crystal	space group	system	theory	remark	result
HfEuF7	P2_1, No. 4	-	HSE	-	calculated band gap Eg 5.21 eV
Mo2Dy2O7 pyrochlore	-	bands: r2scan, kelvin: 600	r2SCAN+DMFT on the frontier bands at 600 K, paramagnetic	4f moments left out	long-time local moment mz (frontier-band DMFT, PM phase) 2 μ_B
ordered AlAs0.75P0.25	P-43m, No. 215	-	HSE	-	calculated band gap Eg 2.00 eV
InPO4·H2O	P-1, No. 2	-	r2SCAN+rVV10	-	net magnetic moment μ 0.00 μ_B/atom